Relaxed structures from a DFT study of the reaction O-H* + O-Ti(OiPr)3* → (O)2Ti(OiPr)2* + iPrOH (later ligand exchange; following O-H* + Ti(OiPr)4 → O-Ti(OiPr)3* + iPrOH; the grafted Ti is bonded to two O and one OH of the surface) on hydroxylated monoclinic HfO2(001), with 7.6 bridging OH per nm²

They can include metastable forms, forms that only their symmetry keeps from distorting, and reference structures, such as a clean host or a free molecule. Many lattices were held, and may come from another functional. Learned potentials proposed many of the starting structures, and made any amorphous part.

A slab (9 C, 36 H, 32 Hf, 75 O and 1 Ti atoms), relaxed in r2SCAN+rVV10 with the first 36 atoms held:
153
Lattice="10.179 0 0 0 10.3684 0 0 0 30" pbc="T T F"
H 3.292 1.962 6
H 8.381 1.962 6.001
H 3.289 7.146 6
H 8.379 7.145 6
O 3.831 1.323 6.473
O 8.92 1.323 6.473
O 3.829 6.508 6.472
O 8.919 6.507 6.472
H 0.565 0.193 6.641
H 5.654 0.192 6.641
H 0.564 5.377 6.64
H 5.653 5.374 6.643
O 4.339 3.886 6.775
O 9.429 3.885 6.775
O 4.34 9.069 6.774
O 9.429 9.069 6.774
O 1.188 0.791 7.1
O 6.277 0.791 7.099
O 1.187 5.975 7.099
O 6.276 5.973 7.1
Hf 2.993 4.966 7.691
Hf 8.083 4.966 7.691
Hf 2.994 10.15 7.691
Hf 8.083 10.15 7.691
Hf 5.069 2.405 7.925
Hf 10.159 2.406 7.925
Hf 5.069 7.59 7.924
Hf 10.158 7.59 7.924
O 1.733 3.438 8.218
O 6.823 3.437 8.218
O 1.733 8.621 8.218
O 6.823 8.621 8.218
O 3.591 1.225 9.029
O 8.681 1.225 9.029
O 3.591 6.409 9.028
O 8.681 6.409 9.028
O 4.034 3.885 9.3
O 9.122 3.885 9.3
O 4.037 9.071 9.313
O 9.119 9.07 9.318
O 0.813 1.641 9.829
O 5.908 1.636 9.827
O 0.816 6.83 9.817
O 5.905 6.826 9.82
Hf 2.466 2.768 10.189
Hf 7.555 2.77 10.191
Hf 2.459 7.961 10.195
Hf 7.544 7.963 10.205
Hf 4.69 5.404 10.64
Hf 9.782 5.408 10.641
Hf 4.716 0.211 10.662
Hf 9.792 0.214 10.66
O 6.37 4.247 10.934
O 1.291 4.262 10.919
O 1.299 9.443 10.946
O 6.397 9.441 10.974
O 3.138 1.321 11.597
O 8.213 1.327 11.619
O 3.128 6.518 11.586
O 8.21 6.518 11.594
O 3.607 3.835 11.848
O 8.696 3.845 11.84
O 3.626 9.03 11.881
O 8.713 9.036 11.903
O 0.37 0.905 12.514
O 5.469 0.904 12.534
O 0.361 6.107 12.494
O 5.453 6.104 12.493
Hf 2.042 4.95 12.782
Hf 7.135 4.956 12.78
Hf 2.06 10.125 12.832
Hf 7.172 10.14 12.874
Hf 4.246 2.367 13.245
Hf 9.353 2.387 13.244
Hf 4.287 7.586 13.26
Hf 9.376 7.588 13.277
O 0.816 3.544 13.595
O 5.896 3.534 13.625
O 0.879 8.666 13.609
O 5.977 8.677 13.623
O 2.724 6.451 14.141
O 2.682 1.276 14.165
O 7.772 1.31 14.242
O 7.801 6.455 14.156
O 3.144 3.931 14.393
O 8.221 3.954 14.376
O 3.186 9.12 14.47
O 8.301 9.144 14.529
O 10.072 1.768 15.144
O 4.942 1.734 15.212
O 5.051 6.842 15.185
O 10.116 6.845 15.207
Hf 6.691 2.759 15.446
Hf 1.642 2.77 15.492
Hf 1.69 7.889 15.49
Hf 6.793 7.883 15.469
Hf 3.761 5.361 15.739
Hf 8.853 5.333 15.76
Hf 3.676 0.241 15.904
Hf 8.944 0.319 15.992
O 5.453 9.324 16.331
O 0.409 9.404 16.277
O 0.491 4.389 16.361
O 5.578 4.376 16.352
O 2.207 1.273 16.657
H 1.13 5.033 16.742
H 6.22 5.008 16.745
O 2.423 6.423 16.692
O 7.524 6.427 16.714
O 7.143 1.163 16.754
O 8.055 3.657 16.875
O 2.963 3.799 16.946
H 0.966 9.894 16.909
O 2.776 8.992 17.027
O 7.842 9.037 17.07
H 3.6 3.152 17.265
H 8.587 3.02 17.381
H 3.337 8.332 17.447
H 8.296 8.459 17.692
Ti 6.234 10.211 17.699
O 9.509 1.034 17.764
O 4.59 0.774 17.91
H 5.431 7.17 18.387
H 1.177 0.677 18.573
H 3.114 1.951 18.675
H 0.682 3.073 18.779
H 5.336 3.144 18.811
C 0.167 0.976 18.893
C 4.008 1.442 19.052
H 7.79 7.085 19.251
H 4.174 8.052 19.308
C 5.099 7.475 19.387
H 9.811 9.324 19.422
O 6.443 9.496 19.361
C 0.264 2.367 19.503
C 5.008 2.45 19.591
H 2.909 10.057 19.648
H 9.445 2.715 19.796
C 9.828 10.316 19.885
H 5.889 1.936 19.993
H 4.881 6.566 19.955
C 3.567 0.435 20.097
C 6.19 8.289 20.069
H 8.811 0.191 20.205
C 7.469 7.481 20.221
H 0.901 2.368 20.394
H 4.555 3.03 20.4
H 4.429 10.307 20.547
H 8.264 8.09 20.654
H 0.296 10.262 20.766
H 3.012 0.951 20.886
H 7.293 6.624 20.877
H 5.838 8.587 21.069

A slab (9 C, 36 H, 32 Hf, 75 O and 1 Ti atoms), relaxed in r2SCAN+rVV10 with the first 36 atoms held:
153
Lattice="10.179 0 0 0 10.3684 0 0 0 30" pbc="T T F"
H 3.292 1.962 6
H 8.381 1.962 6.001
H 3.289 7.146 6
H 8.379 7.145 6
O 3.831 1.323 6.473
O 8.92 1.323 6.473
O 3.829 6.508 6.472
O 8.919 6.507 6.472
H 0.565 0.193 6.641
H 5.654 0.192 6.641
H 0.564 5.377 6.64
H 5.653 5.374 6.643
O 4.339 3.886 6.775
O 9.429 3.885 6.775
O 4.34 9.069 6.774
O 9.429 9.069 6.774
O 1.188 0.791 7.1
O 6.277 0.791 7.099
O 1.187 5.975 7.099
O 6.276 5.973 7.1
Hf 2.993 4.966 7.691
Hf 8.083 4.966 7.691
Hf 2.994 10.15 7.691
Hf 8.083 10.15 7.691
Hf 5.069 2.405 7.925
Hf 10.159 2.406 7.925
Hf 5.069 7.59 7.924
Hf 10.158 7.59 7.924
O 1.733 3.438 8.218
O 6.823 3.437 8.218
O 1.733 8.621 8.218
O 6.823 8.621 8.218
O 3.591 1.225 9.029
O 8.681 1.225 9.029
O 3.591 6.409 9.028
O 8.681 6.409 9.028
O 4.034 3.885 9.3
O 9.122 3.885 9.3
O 4.037 9.071 9.313
O 9.119 9.07 9.318
O 0.812 1.642 9.83
O 5.908 1.636 9.827
O 0.816 6.83 9.817
O 5.905 6.826 9.82
Hf 2.466 2.767 10.189
Hf 7.555 2.77 10.191
Hf 2.459 7.961 10.195
Hf 7.544 7.963 10.205
Hf 4.69 5.404 10.64
Hf 9.782 5.408 10.641
Hf 4.716 0.21 10.662
Hf 9.792 0.214 10.66
O 6.37 4.247 10.934
O 1.292 4.262 10.919
O 1.299 9.443 10.946
O 6.397 9.441 10.974
O 3.137 1.32 11.597
O 8.212 1.327 11.62
O 3.128 6.518 11.586
O 8.21 6.518 11.593
O 3.608 3.834 11.848
O 8.696 3.845 11.84
O 3.626 9.03 11.881
O 8.713 9.036 11.903
O 0.369 0.904 12.516
O 5.469 0.904 12.534
O 0.361 6.106 12.494
O 5.453 6.104 12.493
Hf 2.043 4.95 12.781
Hf 7.135 4.956 12.781
Hf 2.06 10.125 12.832
Hf 7.172 10.14 12.874
Hf 4.245 2.366 13.245
Hf 9.353 2.386 13.245
Hf 4.287 7.586 13.26
Hf 9.376 7.588 13.277
O 0.816 3.544 13.594
O 5.895 3.534 13.626
O 0.88 8.665 13.608
O 5.977 8.678 13.624
O 2.724 6.45 14.141
O 2.682 1.276 14.164
O 7.771 1.309 14.243
O 7.801 6.455 14.155
O 3.144 3.931 14.392
O 8.221 3.954 14.376
O 3.186 9.12 14.47
O 8.301 9.143 14.53
O 10.07 1.77 15.147
O 4.941 1.735 15.213
O 5.051 6.842 15.184
O 10.116 6.845 15.207
Hf 6.691 2.76 15.446
Hf 1.643 2.77 15.49
Hf 1.691 7.888 15.489
Hf 6.792 7.883 15.469
Hf 3.762 5.36 15.738
Hf 8.853 5.333 15.76
Hf 3.677 0.239 15.905
Hf 8.943 0.318 15.993
O 5.452 9.323 16.333
O 0.41 9.405 16.272
O 0.491 4.389 16.36
O 5.58 4.377 16.351
O 2.206 1.272 16.656
H 1.131 5.035 16.738
H 6.221 5.011 16.743
O 2.423 6.422 16.691
O 7.524 6.426 16.714
O 7.141 1.164 16.756
O 8.057 3.659 16.875
O 2.965 3.798 16.945
H 0.965 9.892 16.908
O 2.775 8.99 17.028
O 7.84 9.037 17.071
H 3.602 3.151 17.262
H 8.587 3.024 17.384
H 3.337 8.331 17.448
H 8.294 8.467 17.701
Ti 6.233 10.214 17.701
O 9.507 1.024 17.766
O 4.586 0.773 17.912
H 5.414 7.184 18.407
H 1.182 0.682 18.565
H 3.105 1.947 18.668
H 0.642 3.07 18.792
H 5.322 3.152 18.796
C 0.17 0.964 18.892
C 4.001 1.446 19.049
H 7.782 7.088 19.245
H 4.171 8.078 19.335
C 5.093 7.494 19.409
H 9.852 9.297 19.401
O 6.451 9.507 19.365
C 0.251 2.348 19.516
C 4.996 2.463 19.581
H 2.909 10.061 19.659
H 9.433 2.675 19.833
C 9.846 10.286 19.871
H 5.879 1.957 19.987
H 4.874 6.589 19.982
C 3.567 0.444 20.102
C 6.196 8.303 20.077
H 8.821 0.14 20.184
C 7.47 7.484 20.218
H 0.907 2.351 20.393
H 4.539 3.048 20.384
H 8.273 8.085 20.647
H 4.431 10.321 20.552
H 0.308 10.238 20.758
H 3.013 0.963 20.889
H 7.291 6.627 20.873
H 5.857 8.605 21.081

A slab (9 C, 36 H, 32 Hf, 75 O and 1 Ti atoms), relaxed in r2SCAN+rVV10 with the first 36 atoms held:
153
Lattice="10.179 0 0 0 10.3684 0 0 0 30" pbc="T T F"
H 3.292 1.962 6
H 8.381 1.962 6.001
H 3.289 7.146 6
H 8.379 7.145 6
O 3.831 1.323 6.473
O 8.92 1.323 6.473
O 3.829 6.508 6.472
O 8.919 6.507 6.472
H 0.565 0.193 6.641
H 5.654 0.192 6.641
H 0.564 5.377 6.64
H 5.653 5.374 6.643
O 4.339 3.886 6.775
O 9.429 3.885 6.775
O 4.34 9.069 6.774
O 9.429 9.069 6.774
O 1.188 0.791 7.1
O 6.277 0.791 7.099
O 1.187 5.975 7.099
O 6.276 5.973 7.1
Hf 2.993 4.966 7.691
Hf 8.083 4.966 7.691
Hf 2.994 10.15 7.691
Hf 8.083 10.15 7.691
Hf 5.069 2.405 7.925
Hf 10.159 2.406 7.925
Hf 5.069 7.59 7.924
Hf 10.158 7.59 7.924
O 1.733 3.438 8.218
O 6.823 3.437 8.218
O 1.733 8.621 8.218
O 6.823 8.621 8.218
O 3.591 1.225 9.029
O 8.681 1.225 9.029
O 3.591 6.409 9.028
O 8.681 6.409 9.028
O 4.035 3.886 9.301
O 9.121 3.883 9.299
O 4.037 9.072 9.311
O 9.123 9.073 9.313
O 5.904 1.641 9.829
O 0.807 1.654 9.839
O 0.81 6.839 9.822
O 5.905 6.829 9.825
Hf 2.469 2.768 10.193
Hf 7.554 2.768 10.192
Hf 2.456 7.967 10.195
Hf 7.549 7.962 10.2
Hf 4.691 5.404 10.642
Hf 9.786 5.399 10.636
Hf 4.708 0.213 10.661
Hf 9.794 0.213 10.66
O 1.305 4.266 10.912
O 6.374 4.251 10.934
O 1.317 9.474 10.928
O 6.395 9.449 10.954
O 3.132 1.324 11.614
O 8.215 1.328 11.617
O 3.127 6.52 11.581
O 8.212 6.511 11.592
O 8.698 3.839 11.846
O 3.619 3.829 11.856
O 3.626 9.033 11.877
O 8.712 9.029 11.88
O 0.355 0.889 12.546
O 5.463 0.902 12.532
O 0.359 6.075 12.482
O 5.44 6.091 12.51
Hf 7.127 4.948 12.786
Hf 2.059 4.957 12.78
Hf 2.067 10.134 12.837
Hf 7.165 10.139 12.843
Hf 9.387 7.564 13.25
Hf 4.256 2.368 13.268
Hf 9.354 2.394 13.253
Hf 4.268 7.592 13.258
O 0.915 8.615 13.519
O 0.83 3.538 13.593
O 5.923 3.501 13.632
O 5.969 8.675 13.599
O 2.733 6.446 14.131
O 7.78 6.452 14.15
O 2.683 1.293 14.209
O 7.79 1.283 14.234
O 3.158 3.942 14.4
O 8.231 3.947 14.39
O 3.185 9.15 14.474
O 8.287 9.132 14.472
O 4.982 1.715 15.241
O 10.058 1.814 15.201
O 10.115 6.825 15.152
O 5.038 6.886 15.206
Hf 6.777 7.907 15.445
Hf 6.735 2.738 15.465
Hf 1.645 2.83 15.486
Hf 1.637 7.983 15.502
Hf 3.736 5.416 15.741
Hf 8.841 5.369 15.751
Hf 9.039 0.187 15.869
Hf 3.645 0.26 15.941
O 0.395 9.405 16.086
O 5.582 4.375 16.308
O 5.492 9.392 16.308
O 0.483 4.422 16.362
O 2.188 1.343 16.723
H 1.118 5.093 16.716
O 2.388 6.465 16.687
O 7.543 6.495 16.718
O 7.34 1.18 16.834
H 6.203 4.988 16.751
O 8.035 3.725 16.916
O 2.965 3.847 16.949
O 2.825 9.022 17.052
O 7.899 9.066 17.055
H 3.631 3.204 17.215
H 8.641 3.105 17.342
H 0.793 1.097 17.385
H 3.411 8.327 17.371
H 8.307 8.36 17.571
Ti 6.292 10.263 17.674
O 10.03 1.111 17.769
O 4.657 0.85 17.899
H 5.47 7.207 18.381
H 3.208 2.056 18.664
H 1.003 9.319 18.748
H 5.441 3.223 18.761
C 4.098 1.54 19.038
C 0.046 0.837 19.178
H 4.189 8.13 19.227
H 9.472 9.194 19.223
O 6.482 9.537 19.337
H 0.971 1.365 19.447
H 7.813 7.135 19.356
C 5.1 7.541 19.358
C 0.232 9.719 19.412
C 5.11 2.546 19.555
H 8.929 2.482 19.718
H 2.992 10.171 19.657
H 8.15 0.878 19.767
H 4.845 6.65 19.939
C 9.074 1.426 19.963
H 5.989 2.034 19.962
C 3.653 0.552 20.098
C 6.173 8.356 20.065
C 7.43 7.535 20.302
H 4.668 3.146 20.355
H 0.518 9.531 20.452
H 4.512 0.055 20.552
H 8.204 8.137 20.783
H 3.105 1.081 20.884
H 7.202 6.683 20.949
H 9.28 1.346 21.034
H 5.781 8.687 21.04

A slab (6 C, 28 H, 32 Hf, 74 O and 1 Ti atoms), relaxed in r2SCAN+rVV10 with the first 36 atoms held:
141
Lattice="10.179 0 0 0 10.3684 0 0 0 30" pbc="T T F"
H 3.292 1.962 6
H 8.381 1.962 6.001
H 3.289 7.146 6
H 8.379 7.145 6
O 3.831 1.323 6.473
O 8.92 1.323 6.473
O 3.829 6.508 6.472
O 8.919 6.507 6.472
H 0.565 0.193 6.641
H 5.654 0.192 6.641
H 0.564 5.377 6.64
H 5.653 5.374 6.643
O 4.339 3.886 6.775
O 9.429 3.885 6.775
O 4.34 9.069 6.774
O 9.429 9.069 6.774
O 1.188 0.791 7.1
O 6.277 0.791 7.099
O 1.187 5.975 7.099
O 6.276 5.973 7.1
Hf 2.993 4.966 7.691
Hf 8.083 4.966 7.691
Hf 2.994 10.15 7.691
Hf 8.083 10.15 7.691
Hf 5.069 2.405 7.925
Hf 10.159 2.406 7.925
Hf 5.069 7.59 7.924
Hf 10.158 7.59 7.924
O 1.733 3.438 8.218
O 6.823 3.437 8.218
O 1.733 8.621 8.218
O 6.823 8.621 8.218
O 3.591 1.225 9.029
O 8.681 1.225 9.029
O 3.591 6.409 9.028
O 8.681 6.409 9.028
O 4.034 3.886 9.303
O 9.121 3.885 9.304
O 4.031 9.071 9.312
O 9.127 9.075 9.305
O 5.904 1.639 9.823
O 0.81 1.65 9.84
O 0.809 6.836 9.832
O 5.906 6.825 9.819
Hf 2.468 2.772 10.197
Hf 7.551 2.769 10.193
Hf 2.458 7.964 10.204
Hf 7.554 7.956 10.188
Hf 4.692 5.407 10.646
Hf 9.788 5.397 10.642
Hf 4.691 0.219 10.653
Hf 9.798 0.213 10.662
O 1.302 4.262 10.927
O 6.376 4.253 10.939
O 6.38 9.442 10.937
O 1.31 9.459 10.95
O 3.122 1.327 11.61
O 8.218 1.328 11.607
O 3.123 6.515 11.594
O 8.219 6.507 11.581
O 8.707 9.017 11.846
O 3.621 3.834 11.859
O 8.7 3.838 11.858
O 3.624 9.035 11.887
O 5.462 0.922 12.506
O 0.357 6.067 12.514
O 5.453 6.111 12.499
O 0.342 0.88 12.565
Hf 2.058 4.945 12.796
Hf 7.136 4.964 12.789
Hf 7.139 10.132 12.791
Hf 2.074 10.139 12.855
Hf 9.391 7.576 13.238
Hf 4.261 2.377 13.272
Hf 9.353 2.4 13.266
Hf 4.279 7.59 13.28
O 0.837 3.502 13.597
O 5.916 3.538 13.641
O 0.893 8.657 13.586
O 5.958 8.702 13.617
O 7.816 6.465 14.136
O 2.702 1.297 14.2
O 7.753 1.271 14.204
O 2.698 6.466 14.155
O 3.149 3.945 14.403
O 8.23 3.957 14.406
O 8.307 9.118 14.38
O 3.184 9.146 14.491
O 5.014 1.724 15.222
O 5.024 6.866 15.19
O 10.084 6.947 15.241
O 9.996 1.821 15.27
Hf 1.629 2.766 15.512
Hf 6.725 2.808 15.483
Hf 1.68 7.949 15.522
Hf 6.768 7.941 15.497
Hf 8.847 0.161 15.73
Hf 3.735 5.39 15.751
Hf 8.831 5.414 15.76
Hf 3.73 0.245 15.967
O 0.463 9.627 16.207
O 0.474 4.421 16.327
O 5.56 4.391 16.339
O 5.446 9.347 16.343
H 1.083 10.316 16.585
O 2.167 1.242 16.691
H 6.193 5.043 16.723
H 1.106 5.053 16.738
O 7.448 6.449 16.681
O 2.396 6.456 16.698
O 7.441 1.294 16.819
O 2.934 3.8 16.938
O 8.009 3.817 16.937
O 7.844 9.161 16.897
O 2.786 9.009 17.053
H 3.549 3.191 17.357
H 8.593 3.193 17.377
H 3.347 8.351 17.476
Ti 6.459 10.256 17.637
O 4.715 0.822 17.849
H 3.225 1.948 18.673
H 6.233 7.214 18.699
H 5.427 3.177 18.841
C 4.135 1.442 19.017
H 8.625 7.902 18.991
O 6.765 9.812 19.348
H 3.03 10.041 19.54
C 5.114 2.448 19.595
C 5.992 7.55 19.714
H 4.959 7.909 19.752
C 3.703 0.387 20.019
H 6.005 1.939 19.977
C 8.411 8.197 20.021
C 6.963 8.642 20.138
H 9.086 9.008 20.304
H 4.65 2.991 20.423
H 6.078 6.684 20.376
H 4.569 10.228 20.424
H 8.597 7.344 20.68
H 3.169 0.863 20.847
H 6.748 8.939 21.175

A slab (6 C, 28 H, 32 Hf, 74 O and 1 Ti atoms), relaxed in r2SCAN+rVV10 with the first 36 atoms held:
141
Lattice="10.179 0 0 0 10.3684 0 0 0 30" pbc="T T F"
H 3.292 1.962 6
H 8.381 1.962 6.001
H 3.289 7.146 6
H 8.379 7.145 6
O 3.831 1.323 6.473
O 8.92 1.323 6.473
O 3.829 6.508 6.472
O 8.919 6.507 6.472
H 0.565 0.193 6.641
H 5.654 0.192 6.641
H 0.564 5.377 6.64
H 5.653 5.374 6.643
O 4.339 3.886 6.775
O 9.429 3.885 6.775
O 4.34 9.069 6.774
O 9.429 9.069 6.774
O 1.188 0.791 7.1
O 6.277 0.791 7.099
O 1.187 5.975 7.099
O 6.276 5.973 7.1
Hf 2.993 4.966 7.691
Hf 8.083 4.966 7.691
Hf 2.994 10.15 7.691
Hf 8.083 10.15 7.691
Hf 5.069 2.405 7.925
Hf 10.159 2.406 7.925
Hf 5.069 7.59 7.924
Hf 10.158 7.59 7.924
O 1.733 3.438 8.218
O 6.823 3.437 8.218
O 1.733 8.621 8.218
O 6.823 8.621 8.218
O 3.591 1.225 9.029
O 8.681 1.225 9.029
O 3.591 6.409 9.028
O 8.681 6.409 9.028
O 4.034 3.886 9.303
O 9.121 3.885 9.304
O 4.031 9.071 9.312
O 9.127 9.075 9.305
O 5.903 1.639 9.824
O 0.81 1.65 9.841
O 0.809 6.836 9.832
O 5.906 6.825 9.819
Hf 2.468 2.772 10.196
Hf 7.551 2.768 10.193
Hf 2.458 7.963 10.204
Hf 7.554 7.956 10.189
Hf 4.692 5.407 10.646
Hf 9.787 5.396 10.643
Hf 4.692 0.219 10.653
Hf 9.797 0.213 10.662
O 1.302 4.262 10.927
O 6.376 4.252 10.939
O 6.381 9.442 10.937
O 1.31 9.459 10.95
O 3.122 1.326 11.61
O 8.217 1.328 11.608
O 3.122 6.514 11.594
O 8.219 6.507 11.581
O 8.706 9.017 11.849
O 3.62 3.833 11.858
O 8.699 3.837 11.858
O 3.624 9.034 11.886
O 5.461 0.921 12.507
O 0.356 6.066 12.515
O 5.452 6.109 12.5
O 0.342 0.88 12.566
Hf 2.057 4.945 12.796
Hf 7.136 4.964 12.789
Hf 7.138 10.132 12.793
Hf 2.073 10.138 12.853
Hf 9.389 7.575 13.239
Hf 4.26 2.377 13.272
Hf 9.351 2.399 13.267
Hf 4.279 7.59 13.279
O 0.836 3.501 13.597
O 5.916 3.537 13.64
O 0.892 8.655 13.586
O 5.959 8.698 13.615
O 7.815 6.465 14.137
O 2.701 1.296 14.2
O 7.752 1.27 14.206
O 2.697 6.465 14.155
O 3.147 3.945 14.402
O 8.23 3.958 14.406
O 8.304 9.117 14.386
O 3.183 9.145 14.488
O 5.012 1.724 15.225
O 5.024 6.864 15.19
O 10.083 6.946 15.241
O 9.994 1.819 15.272
Hf 1.627 2.765 15.512
Hf 6.723 2.81 15.484
Hf 1.679 7.946 15.52
Hf 6.768 7.939 15.5
Hf 8.845 0.16 15.734
Hf 3.735 5.388 15.751
Hf 8.829 5.415 15.762
Hf 3.726 0.245 15.962
O 0.461 9.626 16.206
O 0.475 4.422 16.327
O 5.561 4.392 16.341
O 5.445 9.349 16.333
H 1.082 10.316 16.582
O 2.163 1.24 16.689
H 6.194 5.046 16.722
H 1.107 5.056 16.733
O 7.443 6.447 16.681
O 2.394 6.452 16.697
O 7.438 1.296 16.818
O 2.936 3.796 16.938
O 8.01 3.816 16.938
O 7.841 9.162 16.913
O 2.785 9.005 17.047
H 3.553 3.184 17.351
H 8.598 3.192 17.372
H 3.342 8.352 17.481
Ti 6.45 10.26 17.632
O 4.705 0.818 17.852
H 3.212 1.938 18.683
H 6.074 7.241 18.739
H 5.424 3.131 18.914
C 4.109 1.41 19.028
O 6.753 9.772 19.335
H 8.142 8.295 19.531
H 2.959 10.019 19.489
C 5.091 2.389 19.647
C 6.177 7.477 19.803
C 3.651 0.33 19.991
H 5.968 1.859 20.032
C 7.192 8.591 20.001
H 5.203 7.769 20.21
H 6.506 6.565 20.309
H 4.508 10.135 20.367
H 4.621 2.919 20.48
H 3.135 0.788 20.84
C 7.418 8.923 21.464
H 8.134 9.741 21.567
H 6.478 9.223 21.935
H 7.808 8.051 21.996

A slab (6 C, 28 H, 32 Hf, 74 O and 1 Ti atoms), relaxed in r2SCAN+rVV10 with the first 36 atoms held:
141
Lattice="10.179 0 0 0 10.3684 0 0 0 30" pbc="T T F"
H 3.292 1.962 6
H 8.381 1.962 6.001
H 3.289 7.146 6
H 8.379 7.145 6
O 3.831 1.323 6.473
O 8.92 1.323 6.473
O 3.829 6.508 6.472
O 8.919 6.507 6.472
H 0.565 0.193 6.641
H 5.654 0.192 6.641
H 0.564 5.377 6.64
H 5.653 5.374 6.643
O 4.339 3.886 6.775
O 9.429 3.885 6.775
O 4.34 9.069 6.774
O 9.429 9.069 6.774
O 1.188 0.791 7.1
O 6.277 0.791 7.099
O 1.187 5.975 7.099
O 6.276 5.973 7.1
Hf 2.993 4.966 7.691
Hf 8.083 4.966 7.691
Hf 2.994 10.15 7.691
Hf 8.083 10.15 7.691
Hf 5.069 2.405 7.925
Hf 10.159 2.406 7.925
Hf 5.069 7.59 7.924
Hf 10.158 7.59 7.924
O 1.733 3.438 8.218
O 6.823 3.437 8.218
O 1.733 8.621 8.218
O 6.823 8.621 8.218
O 3.591 1.225 9.029
O 8.681 1.225 9.029
O 3.591 6.409 9.028
O 8.681 6.409 9.028
O 4.034 3.886 9.303
O 9.121 3.885 9.304
O 4.031 9.071 9.312
O 9.127 9.075 9.305
O 5.903 1.639 9.824
O 0.81 1.65 9.841
O 0.809 6.837 9.832
O 5.906 6.824 9.819
Hf 2.468 2.772 10.197
Hf 7.551 2.768 10.193
Hf 2.458 7.963 10.204
Hf 7.554 7.956 10.188
Hf 4.693 5.406 10.646
Hf 9.788 5.396 10.643
Hf 4.691 0.219 10.653
Hf 9.798 0.212 10.662
O 1.303 4.263 10.927
O 6.377 4.252 10.939
O 6.381 9.443 10.936
O 1.31 9.459 10.95
O 3.122 1.326 11.61
O 8.219 1.328 11.606
O 3.124 6.515 11.594
O 8.219 6.507 11.582
O 8.707 9.016 11.846
O 3.621 3.833 11.86
O 8.7 3.837 11.858
O 3.624 9.035 11.887
O 5.461 0.92 12.508
O 0.357 6.066 12.515
O 5.453 6.109 12.499
O 0.342 0.879 12.567
Hf 2.058 4.945 12.797
Hf 7.137 4.964 12.79
Hf 7.139 10.131 12.791
Hf 2.074 10.138 12.855
Hf 9.39 7.575 13.239
Hf 4.261 2.376 13.274
Hf 9.354 2.401 13.265
Hf 4.28 7.589 13.279
O 0.84 3.5 13.596
O 5.917 3.537 13.64
O 0.893 8.656 13.586
O 5.959 8.698 13.615
O 7.815 6.464 14.137
O 2.704 1.295 14.201
O 7.755 1.271 14.201
O 2.698 6.465 14.155
O 3.15 3.944 14.404
O 8.232 3.959 14.405
O 8.305 9.117 14.38
O 3.185 9.145 14.49
O 5.015 1.724 15.229
O 5.024 6.862 15.188
O 10.082 6.949 15.243
O 9.999 1.821 15.27
Hf 1.632 2.764 15.514
Hf 6.725 2.812 15.482
Hf 1.681 7.946 15.521
Hf 6.766 7.939 15.501
Hf 8.851 0.161 15.723
Hf 3.737 5.387 15.752
Hf 8.829 5.417 15.763
Hf 3.733 0.24 15.967
O 0.465 9.629 16.206
O 0.476 4.422 16.324
O 5.565 4.394 16.34
O 5.447 9.344 16.333
H 1.088 10.32 16.58
O 2.171 1.241 16.693
H 6.196 5.05 16.722
H 1.108 5.057 16.731
O 7.445 6.45 16.685
O 2.395 6.452 16.697
O 7.447 1.296 16.811
O 2.937 3.797 16.94
O 8.013 3.816 16.937
O 7.85 9.166 16.901
O 2.784 9.005 17.05
H 3.545 3.183 17.364
H 8.603 3.192 17.368
H 3.34 8.351 17.486
Ti 6.467 10.265 17.628
O 4.72 0.802 17.865
H 3.237 1.924 18.711
H 5.452 3.123 18.899
C 4.141 1.401 19.046
H 9.493 9.693 19.114
H 7.763 7.951 19.249
O 6.824 9.768 19.319
H 2.996 10.016 19.534
C 5.131 2.386 19.643
C 7.697 8.813 19.928
C 3.708 0.321 20.018
H 6.015 1.86 20.017
C 9.075 9.427 20.089
H 4.572 10.117 20.365
H 4.674 2.922 20.479
H 9.758 8.716 20.563
H 9.02 10.324 20.713
H 3.219 0.776 20.885
H 6.091 7.962 21.095
C 7.086 8.384 21.249
H 7.712 7.626 21.728
H 7.001 9.241 21.923
